First-principles data

With r²SCAN on r²SCAN+rVV10 geometries, we obtain for a surface Ni atom (bonded to 5 Si, and to Cl of the adsorbate; level with the adsorbate-free surface's top heavy atom) beside reacted SnCl4 (split into Cl2Sn (on Ni and Si) and 2 × Cl (on Si)) on clean (010) face of orthorhombic NiSi (Pnma, shortest axis b) (coverage 0.89 per nm²) (remark: the thin slab distorts; the surface is metastable, as it has a lower form; other products may be lower) a ground-state Bader charge of Ni of -0.11 e and a QTAIM charge of Ni in the presence of the core hole, including the hole's charge of 0.19 e.
Calculations on a surface Ni atom (bonded to 6 Al and 3 Ni, and to N of the adsorbate; 0.1 Å below the adsorbate-free surface's top heavy atom; one of 2 alike) beside adsorbed atomic N on bare NiAl (110) substrate (coverage 1.08 per nm²) with r²SCAN on r²SCAN+rVV10 geometries (remark: a bond of the surface opens) yield a ground-state Bader charge of Ni of -1.06 e and a QTAIM charge of Ni in the presence of the core hole, including the hole's charge of -0.50 e.